Calculated properties

When MnCr2V3(PO4)6 in P1 is calculated with r²SCAN+U shifted to the HSE06 gap, the zero-frequency electronic refractive index is 1.98, the ε<sub>∞</sub> is 3.93, the index of refraction at 589 nm is 1.78, the optical anisotropy Δn in the long-wavelength limit is 0.044, the 589 nm birefringence is 0.142 and the energy at which direct absorption first reaches 1 per micrometre is 1.60 eV.
We ran r²SCAN shifted to the HSE06 gap on CuAuGa<sub>2</sub>S<sub>4</sub> in #82 and found that its zero-frequency electronic refractive index is 2.68, its ε<sub>∞</sub> is 7.16, its index of refraction at 589 nm is 2.93, its optical anisotropy Δn in the long-wavelength limit is 0.035, its 589 nm birefringence is 0.113 and its energy at which direct absorption first reaches 1 per micrometre is 1.75 eV.
When NaNd(SO<sub>4</sub>)<sub>2</sub> in #2 is calculated with r²SCAN shifted to the HSE06 gap, the zero-frequency electronic refractive index is 1.65, the ε<sub>∞</sub> is 2.72, the index of refraction at 589 nm is 1.66, the optical anisotropy Δn in the long-wavelength limit is 0.042, the 589 nm birefringence is 0.044 and the Abbe number (ν<sub>d</sub>) is 73.
When C<sub>14</sub>H<sub>14</sub>O<sub>2</sub>S<sub>2</sub> in #2 is calculated with r²SCAN+rVV10 shifted to the HSE06 gap, the zero-frequency electronic refractive index is 1.85, the ε<sub>∞</sub> is 3.42, the index of refraction at 589 nm is 1.92, the optical anisotropy Δn in the long-wavelength limit is 0.418, the 589 nm birefringence is 0.522 and the Abbe number (ν<sub>d</sub>) is 15.
When C<sub>18</sub>H<sub>14</sub>ClNO<sub>2</sub> in #4 is calculated with r²SCAN+rVV10 shifted to the HSE06 gap, the zero-frequency electronic refractive index is 1.81, the ε<sub>∞</sub> is 3.28, the index of refraction at 589 nm is 1.88, the optical anisotropy Δn in the long-wavelength limit is 0.158, the 589 nm birefringence is 0.190 and the Abbe number (ν<sub>d</sub>) is 15.
We ran r²SCAN+rVV10 shifted to the HSE06 gap on TlUH2F8 in P-1 and found that its zero-frequency electronic refractive index is 1.56, its ε<sub>∞</sub> is 2.43, its index of refraction at 589 nm is 1.57, its optical anisotropy Δn in the long-wavelength limit is 0.061, its 589 nm birefringence is 0.063 and its Abbe number (ν<sub>d</sub>) is 57.
We ran r²SCAN+rVV10 shifted to the HSE06 gap on C<sub>12</sub>H<sub>13</sub>NO<sub>5</sub> in #2 and found that its zero-frequency electronic refractive index is 1.76, its ε<sub>∞</sub> is 3.10, its index of refraction at 589 nm is 1.82, its optical anisotropy Δn in the long-wavelength limit is 0.450, its 589 nm birefringence is 0.541 and its Abbe number (ν<sub>d</sub>) is 14.
When C12H12O6P2Pb in C2/c is calculated with r²SCAN+rVV10 shifted to the HSE06 gap, the zero-frequency electronic refractive index is 1.78, the ε<sub>∞</sub> is 3.16, the index of refraction at 589 nm is 1.82, the optical anisotropy Δn in the long-wavelength limit is 0.172, the 589 nm birefringence is 0.196 and the Abbe number (ν<sub>d</sub>) is 28.